First-principles data

The (210) surface of RhSbS (P213) (ending in S over S and 2 Rh) was studied in DFT-r2SCAN, where its outer atoms move out from slab middle (S) equals -0.16 Å.

Within DD-RSH-CAM, a substitutional Zr impurity at the La site in InLaSrO4 (Pca2_1, no. 29) is found to have a transition level above valence band (+1/-1) of 4.87 eV and a transition level below conduction band (+1/-1) of 0.64 eV.

Within r2SCAN with HSE06 band edges, a native O interstitial in AlAgGe2O6 (C2/c, no. 15) (remark: further charges may be stable) is found to have a transition level above valence band (-1/-2) of 2.12 eV and a transition level below conduction band (-1/-2) of 1.12 eV.

Within r2SCAN with HSE06 band edges, a substitutional Mg impurity at the Lu site in M-type lutetium tantalate is found to have a zero phonon line (electron capture at charge 0) of 4.91 eV, a relaxation energy (electron capture at charge 0) of 1.54 eV, a mean phonon energy (electron capture at charge 0) of 43 meV, a lower bound on the Huang Rhys factor (electron capture at charge 0) of 35.8, a classical barrier to nonradiative capture (electron capture at charge 0) of 1.85 eV and an emission peak if radiative (electron capture at charge 0) of 3.37 eV.

Within DFT-r2SCAN, a (010) slab of perovskite RhTbO3 (outermost layer half a layer of Rh, subsurface O, from the bulk band edges) (remark: 4f levels left out) is found to have an electron affinity of 4.85 eV.

Within r2SCAN with HSE06 band edges, Cd on Mg's site in Mg4CdS5 (I-4m2) (site 4e at 0 0 0.2, in the growth that favours it most) is found to have a formation energy with Fermi level in mid gap of -0.02 eV.

A (100) slab of cobalt arsenic sulfide (Pca2_1, no. 29) (outermost layer AsS, subsurface 2 Co) was studied in DFT-r2SCAN, where its outer atoms move out from slab middle (S) equals -0.07 Å and its outer atoms move out from slab middle (As) equals -0.07 Å.

A substitutional Mn impurity at the Sc site in Sc3YO6 (Ia-3, no. 206) was studied in DFT-HSE06, where its transition level above valence band (+1/0) equals 1.62 eV, its transition level below conduction band (+1/0) equals 3.81 eV, its transition level above valence band (0/-1) equals 2.55 eV and its transition level below conduction band (0/-1) equals 2.88 eV.

A native Ge interstitial in ilmenite-type zinc metagermanate was studied in DD-RSH-CAM (remark: further charges may be stable), where its transition level above valence band (+4/+2) equals 4.28 eV, its transition level below conduction band (+4/+2) equals 1.55 eV, its transition level above valence band (+2/0) equals 5.30 eV and its transition level below conduction band (+2/0) equals 0.53 eV.

Within DFT-r2SCAN, a statistically disordered mixed crystal of Li0.5Ag0.5TaO3 (R3c, no. 161) is found to have a volume of 11.6 Å³ per atom.

A substitutional Au impurity at the Zn site in indium gallium zinc oxide (R3m, no. 160) was studied in DFT-HSE06, where its transition level above valence band (+2/+1) equals 0.37 eV, its transition level below conduction band (+2/+1) equals 2.66 eV, its transition level above valence band (+1/0) equals 1.94 eV, its transition level below conduction band (+1/0) equals 1.09 eV, its transition level above valence band (0/-1) equals 2.41 eV and its transition level below conduction band (0/-1) equals 0.62 eV.

Within DFT-r2SCAN, a (100) slab of L12 PtFe3 (outermost layer FePt, subsurface 2 Fe and, on the other side, outermost layer 2 Fe, subsurface FePt) is found to have a mean surface energy of 2.33 J/m² and a mean tensile surface stress averaged over directions of 3.2 N/m.